How well do first-principles methods describe CeRhSn (P-62m)?

Band gap
- calculated, r²SCAN: 0.00 eV
- expt.: 0 eV (ZrNiAl type, a metal, no gap)